Calculations on Ag2ZnBr2I2 in P1 with DFT (PBEsol) yield a bulk modulus of 17 GPa.
With DFT (PBEsol), we obtain for AgNi2SbTe4 in I-42m a bulk modulus of 60 GPa.
With SevenNet-0 (machine-learned potential), we obtain for cubic Zr2Co6B in Fm-3m, cubic a bulk modulus of 170 GPa.
With HISS, we obtain for NbC in P-6m2 a bulk modulus of 309 GPa. Experimentally, NbC (Fm-3m) has a bulk modulus of 296 GPa.